{"compound": "PuS2Br2", "space_group": "C2/m", "method": "r2SCAN+rVV10", "in-plane electron mass [m₀]": 46, "m_e* (DOS) [m₀]": 16, "CB effective density of states at 300 K [per cm³]": 1.7e+21, "separation between the lowest conduction band and the next one of the same spin [eV]": 0.04, "hole effective mass [m₀]": 7.9, "in-plane hole effective mass [m₀]": 13}
{"compound": "C6H8Ag2N4O6S", "space_group": "P-1", "method": "r2SCAN+rVV10", "in-plane electron mass [m₀]": 2.5, "m_e* (DOS) [m₀]": 7.6, "CB effective density of states at 300 K [per cm³]": 5.2e+20, "gap to the next-higher conduction band [eV]": 0.04, "hole effective mass [m₀]": 8.7, "in-plane hole effective mass [m₀]": 5.8}
{"compound": "PdP2S6", "space_group": "C2", "method": "r2SCAN+rVV10", "in-plane electron mass [m₀]": 0.73, "m_e* (DOS) [m₀]": 1.5, "CB effective density of states at 300 K [per cm³]": 4.8e+19, "gap to the next-higher conduction band [eV]": 0.31, "hole effective mass [m₀]": 1.5, "in-plane hole effective mass [m₀]": 1.1}
{"compound": "Sr2EuI6", "space_group": "C2/m", "method": "r2SCAN+rVV10", "in-plane electron mass [m₀]": 0.56, "m_e* (DOS) [m₀]": 0.58, "CB effective density of states at 300 K [per cm³]": 1.1e+19, "separation between the lowest conduction band and the next one of the same spin [eV]": 0.39, "opposite-spin CB edge relative to the overall CB minimum [eV]": 0.26, "hole effective mass [m₀]": 41}
{"compound": "Mg(HSO4)2·H2O", "space_group": "P2_1/c", "method": "r2SCAN+rVV10", "in-plane electron mass [m₀]": 0.53, "m_e* (DOS) [m₀]": 0.53, "CB effective density of states at 300 K [per cm³]": 9.8e+18, "gap to the next-higher conduction band [eV]": 0.49, "hole effective mass [m₀]": 18, "in-plane hole effective mass [m₀]": 12}
{"compound": "magnesium formate dihydrate", "space_group": "Pbca", "method": "r2SCAN+rVV10", "in-plane electron mass [m₀]": 5.4, "m_e* (DOS) [m₀]": 5.1, "CB effective density of states at 300 K [per cm³]": 2.9e+20, "gap to the next-higher conduction band [eV]": 0.00, "hole effective mass [m₀]": 5.6, "in-plane hole effective mass [m₀]": 4.0}
{"compound": "Tl2BaTcBr8", "space_group": "P2/m", "method": "r2SCAN+rVV10", "in-plane electron mass [m₀]": 11, "m_e* (DOS) [m₀]": 5.1, "CB effective density of states at 300 K [per cm³]": 2.9e+20, "separation between the lowest conduction band and the next one of the same spin [eV]": 0.08, "hole effective mass [m₀]": 1.4, "in-plane hole effective mass [m₀]": 1.5}
{"compound": "NiF3", "space_group": "C2/m", "method": "r2SCAN+U+rVV10", "in-plane electron mass [m₀]": 5.8, "m_e* (DOS) [m₀]": 8.3, "CB effective density of states at 300 K [per cm³]": 6e+20, "separation between the lowest conduction band and the next one of the same spin [eV]": 0.28, "hole effective mass [m₀]": 17, "in-plane hole effective mass [m₀]": 25}
{"compound": "LiOsCl6", "space_group": "C2/m", "method": "r2SCAN+rVV10", "in-plane electron mass [m₀]": 2.6, "m_e* (DOS) [m₀]": 5.1, "CB effective density of states at 300 K [per cm³]": 2.9e+20, "separation between the lowest conduction band and the next one of the same spin [eV]": 0.21, "hole effective mass [m₀]": 1.5, "in-plane hole effective mass [m₀]": 1.0}
{"compound": "LuScS2Br2", "space_group": "Pmm2", "method": "r2SCAN+rVV10", "in-plane electron mass [m₀]": 1.4, "m_e* (DOS) [m₀]": 2.3, "CB effective density of states at 300 K [per cm³]": 8.9e+19, "gap to the next-higher conduction band [eV]": 0.28, "hole effective mass [m₀]": 0.77, "in-plane hole effective mass [m₀]": 0.54}
{"compound": "HfPoSe4", "space_group": "P2/m", "method": "r2SCAN+rVV10", "in-plane electron mass [m₀]": 0.30, "m_e* (DOS) [m₀]": 0.92, "CB effective density of states at 300 K [per cm³]": 2.2e+19, "gap to the next-higher conduction band [eV]": 0.11, "hole effective mass [m₀]": 0.62, "in-plane hole effective mass [m₀]": 0.94}
{"compound": "thorium tritelluride", "space_group": "Cmcm", "method": "r2SCAN+rVV10", "in-plane electron mass [m₀]": 0.22, "m_e* (DOS) [m₀]": 1.5, "CB effective density of states at 300 K [per cm³]": 4.6e+19, "gap to the next-higher conduction band [eV]": 0.23, "hole effective mass [m₀]": 1.3, "in-plane hole effective mass [m₀]": 1.1}
{"compound": "YSBr", "space_group": "Pmmn", "method": "r2SCAN+rVV10", "in-plane electron mass [m₀]": 0.88, "m_e* (DOS) [m₀]": 1.2, "CB effective density of states at 300 K [per cm³]": 3.4e+19, "gap to the next-higher conduction band [eV]": 0.07, "hole effective mass [m₀]": 0.63, "in-plane hole effective mass [m₀]": 0.43}
{"compound": "GdPSe2S2", "space_group": "P-1", "method": "r2SCAN+rVV10", "in-plane electron mass [m₀]": 0.88, "m_e* (DOS) [m₀]": 1.8, "CB effective density of states at 300 K [per cm³]": 6e+19, "separation between the lowest conduction band and the next one of the same spin [eV]": 0.28, "hole effective mass [m₀]": 1.5, "in-plane hole effective mass [m₀]": 1.2}
{"compound": "MnBrCl2", "space_group": "C2/m", "method": "r2SCAN+U+rVV10", "in-plane electron mass [m₀]": 3.4, "m_e* (DOS) [m₀]": 3.5, "CB effective density of states at 300 K [per cm³]": 1.7e+20, "separation between the lowest conduction band and the next one of the same spin [eV]": 2.63, "hole effective mass [m₀]": 6.6, "in-plane hole effective mass [m₀]": 5.4}
{"compound": "ordered CrSeI0.5Cl0.5", "space_group": "Pmm2", "method": "r2SCAN+rVV10", "in-plane electron mass [m₀]": 0.41, "m_e* (DOS) [m₀]": 2.4, "CB effective density of states at 300 K [per cm³]": 9.4e+19, "separation between the lowest conduction band and the next one of the same spin [eV]": 0.02, "opposite-spin CB edge relative to the overall CB minimum [eV]": 1.42, "hole effective mass [m₀]": 0.47}
{"compound": "SiSb", "space_group": "C2/m", "method": "r2SCAN+rVV10", "in-plane electron mass [m₀]": 0.28, "m_e* (DOS) [m₀]": 0.59, "CB effective density of states at 300 K [per cm³]": 1.1e+19, "gap to the next-higher conduction band [eV]": 0.43, "hole effective mass [m₀]": 0.44, "in-plane hole effective mass [m₀]": 0.53}
{"compound": "hannayite ((NH4)2Mg3(HPO4)4·8H2O)", "method": "r2SCAN+rVV10", "in-plane electron mass [m₀]": 0.51, "m_e* (DOS) [m₀]": 0.50, "CB effective density of states at 300 K [per cm³]": 9e+18, "gap to the next-higher conduction band [eV]": 1.58, "hole effective mass [m₀]": 25, "in-plane hole effective mass [m₀]": 34}
{"compound": "MoP2O8", "space_group": "P2_12_12", "method": "r2SCAN+rVV10", "in-plane electron mass [m₀]": 4.3, "m_e* (DOS) [m₀]": 11, "CB effective density of states at 300 K [per cm³]": 8.6e+20, "gap to the next-higher conduction band [eV]": 0.00, "in-plane hole effective mass [m₀]": 48, "m_dh* [m₀]": 20}
{"compound": "NbRhS4", "space_group": "Pmn2_1", "method": "r2SCAN+rVV10", "in-plane electron mass [m₀]": 1.0, "m_e* (DOS) [m₀]": 1.9, "CB effective density of states at 300 K [per cm³]": 6.5e+19, "gap to the next-higher conduction band [eV]": 0.00, "hole effective mass [m₀]": 2.2, "in-plane hole effective mass [m₀]": 1.6}
{"compound": "TlNF", "space_group": "P2_1/c", "method": "r2SCAN+rVV10", "in-plane electron mass [m₀]": 1.3, "m_e* (DOS) [m₀]": 2.1, "CB effective density of states at 300 K [per cm³]": 7.7e+19, "gap to the next-higher conduction band [eV]": 0.00, "hole effective mass [m₀]": 2.8, "in-plane hole effective mass [m₀]": 2.0}
{"compound": "MnIBr", "space_group": "P2_1/c", "method": "r2SCAN+U+rVV10", "in-plane electron mass [m₀]": 0.95, "m_e* (DOS) [m₀]": 5.0, "CB effective density of states at 300 K [per cm³]": 2.8e+20, "separation between the lowest conduction band and the next one of the same spin [eV]": 0.00, "hole effective mass [m₀]": 2.2, "in-plane hole effective mass [m₀]": 1.5}
{"compound": "digallium pentatelluride", "space_group": "Cc", "method": "r2SCAN+rVV10", "in-plane electron mass [m₀]": 0.29, "m_e* (DOS) [m₀]": 0.86, "CB effective density of states at 300 K [per cm³]": 2e+19, "gap to the next-higher conduction band [eV]": 0.00, "hole effective mass [m₀]": 0.48, "in-plane hole effective mass [m₀]": 0.44}
{"compound": "Pb8O5(PO4)2", "space_group": "C2/m", "method": "r2SCAN+rVV10", "in-plane electron mass [m₀]": 0.40, "m_e* (DOS) [m₀]": 0.37, "CB effective density of states at 300 K [per cm³]": 5.6e+18, "gap to the next-higher conduction band [eV]": 0.51, "hole effective mass [m₀]": 3.4, "in-plane hole effective mass [m₀]": 2.3}